Calculated properties

compound; symmetry; case; theory; remark; result
magnesium- and silicon-codoped wurtzite Al0.75Sc0.25N, with 4.17% and 4.17% of cation sites occupied, respectively; -; zero stress, single Al32Sc12Si2Mg2N48 SQS, monodomain state; hybrid DFT (HSE06); the same calculation in r2SCAN+rVV10 missed its lab check; "d33 15.3 pm/V; d31 -5.6 pm/V; d15 -2.6 pm/V; effective thin-film piezoelectric constant d33,f, clamped in plane, along c 9.36 pm/V"
TiN(111) with a complete O monolayer at the would-be N positions and 1/3 ML of H bound to O; -; O atom (bonded to 2 O, and to Ti of the surface) of intact adsorbed O3, surface coverage 1.08 nm⁻²; PBEsol ΔSCF on r²SCAN+rVV10 geometries; "not checked against measurements; an idealized termination; at best metastable, as a reacted form is lower; a bond of the surface opens"; core-level O 1s binding-energy shift (relative to O bonded to 2 O in gaseous O3, after adding the adsorbate-free surface's work function) -9.59 eV
oxygen vacancy in low-density amorphous InGaZnO4 (5.24 g/cm³); -; site-averaged; DD-PBE0 + transition-state theory with r²SCAN prefactors; "a learned potential made the glass; not checked against measurements; in r2SCAN it would probably ionise first at most sites; a larger cell would probably lower r2SCAN's barrier at most sites"; "common logarithm of the vacancy jump frequency in s⁻¹ over the lowest barrier, charge state 0, at 100 °C -7.5; common logarithm of the vacancy jump frequency in s⁻¹ over the lowest barrier, charge state 0, at 250 °C -1.4; common logarithm of the vacancy jump frequency in s⁻¹ over the lowest barrier, charge state 0, at 400 °C 2.0"
gas-phase dissociative ionization e⁻ + MeCN → CH2CN⁺ + H + 2 e⁻; -; parent molecule: acetonitrile; B2GP-PLYP-D3(BJ)//ωB97X-D3(BJ); this method's mean absolute error is over its lab check's limit; thermodynamic threshold energy at 0 K 14.23 eV
the reaction Cu(acac)2* → Cu(acac)* + acac* on Al-terminated θ-CuAl2(001) precovered with 10.9 O per nm²; -; 1.83 nm² cell, acac: acetylacetonate; harmonic transition-state theory on RPBE//rev-vdW-DF2; "the surface itself rearranges; the layer rearranges into a lower form than its reference; an adsorbed state may be short-lived; it may split as it lands; the layer has a lower arrangement that the search missed; counts from the reactant's rearranged layer; the top may be too high, as its layer is in a higher form than the reactant's; only an estimate, as no saddle converged; further bonds break past the saddle"; "base-10 logarithm of the forward reaction rate constant in s⁻¹ at 200 °C -0.2; base-10 logarithm of the forward reaction rate constant in s⁻¹ at 300 °C 1.8; base-10 logarithm of the forward reaction rate constant in s⁻¹ at 400 °C 3.2"
gaseous ZnEt(NEtMe)⁺; -; doublet, cation of: ethyl(ethylmethylamido)zinc; ωB97X-D3(BJ); -; ZPVE 4.744 eV
methylated amorphous SiO2 as a model for SiOCH, with 2.8 Si–CH3 nm⁻² and 1.4 OH nm⁻²; -; "pentakis(dimethylamido)tantalum adsorbed on a full inhibitor layer of bis(dimethylamino)dimethylsilane (bound by SiMe2(NMe2)2 + H* → SiC4H12N* + C2H7N; 0.7 per nm²), supercell area of 1.45 nm²"; HSE06-D3(BJ)//r²SCAN+rVV10; "not checked against measurements; one patch of a glass that a learned potential made; the slab may have a lower form"; adsorption energy for molecular (undissociated) adsorption, negative if favorable -0.84 eV
the aqueous equilibrium [Au(OH)(H2O)] ⇌ [Au(OH)2]⁻ + H⁺; -; -; PBE0-D3(BJ)/SMD//B3LYP-D4 with no outer waters and a literature proton hydration energy; "the same calculation in ωB97M-V/SMD missed its lab check; the method's mean absolute error on like measurements is 4.1 log units"; pKa value at 25 °C 7.9
monoclinic (P21/c) Hf0.5Zr0.5O2 with La on 12.5% of the cation sites and compensating vacancies on 3.12% of the O sites; -; clamped to the polar phase's (111) plane at +2% biaxial strain, in its own lowest orientation, one quasi-random Hf14Zr14La4O62 cell; HSE06 on r²SCAN+rVV10 geometries; not checked against measurements; calculated band gap Eg (counting any defect levels) 5.20 eV
Al (aluminum); Fm-3m; In_Al at the (111) intrinsic stacking fault; r²SCAN (VASP); this method missed its lab check; Δγ per 1% of sites (dilute random solution estimate) -1.8 mJ/m²
β-silicon nitride; -; interstitial Ti; DD-RSH-CAM; "a lower state may be missing; the carriers may be the host's own; a charge may not be stable; a further charge may be stable; this method missed its lab check"; "highest thermodynamically stable charge state 3 e; minimum stable charge state -4 e"
sinoite (disilicon dinitride oxide); -; diffusion of interstitial Sn, path: the lowest for long-range travel along one line, charge 0; DFT (r2SCAN); not checked against measurements; "ΔP_min, lowest principal value of the transition-state elastic dipole tensor less the orientational average of the ground-state one (P > 0 for expansion) 0.8 eV; intermediate principal component of the activation elastic dipole, saddle point minus orientation-averaged ground state (positive if it expands the crystal) 5.8 eV; max. principal value of the migration dipole tensor, transition state minus orientational average of the ground state (> 0 for expansion) 16.2 eV"
NCCN* → 2 CN* on Mo(321); -; -; harmonic transition-state theory on RPBE//rev-vdW-DF2; -; "base-10 logarithm of the forward reaction rate constant in s⁻¹ at 200 °C 13.0; base-10 logarithm of the forward reaction rate constant in s⁻¹ at 300 °C 13.1; base-10 logarithm of the forward reaction rate constant in s⁻¹ at 400 °C 13.1; log10 of the backward rate constant in site⁻¹ s⁻¹ at 300 °C and unit coverages -0.7"
asymmetric 52.2° grain boundary (3 -4 0)/(2 -11 10) (Σ75) in CsCl-type OsAl; -; -; RPBE; not checked against measurements; GBE 1.42 J/m2
reaction Ru(Me-amd)2(CO)2* + O* → Ru(CH3NC(CH3)NCH2)(Me-amd)(CO)2* + OH* on Ru(10-15); -; Me-amd: N,N'-dimethylacetamidinate; rev-vdW-DF2; this method puts whole depositions too far uphill; reaction energy for separately adsorbed reactants and products 0.10 eV
beryllium-doped HfO2 in the polar Pca2_1 phase, Be on 3.12% of cation sites with compensating V_O on 1.56% of O sites; -; no applied stress, one quasirandom Hf31BeO63 supercell, single-domain homogeneous reversal by way of the T phase (P4_2/nmc); DFT (LDA); "the same calculation in r2SCAN+rVV10 missed its lab check; the tetragonal structure is distorted; real films switch at far lower fields"; "homogeneous-switching coercive field from the path's steepest slope, forward 15.7 MV/cm; intrinsic Ec from the steepest slope of the path (backward) 12.8 MV/cm"